Simulation summary

LDA run on B2 NiAl (Pm-3m, cubic), +2% [110] uniaxial strain, lateral dimensions fixed finished: density of states within about 0.2 eV of the Fermi level = 0.403 states/eV per atom, mean Fermi velocity = 7.195 10⁵ m/s, energy relative to the unstrained cell = 4.740 meV/atom, uniaxial stress, positive in tension = 6.441 GPa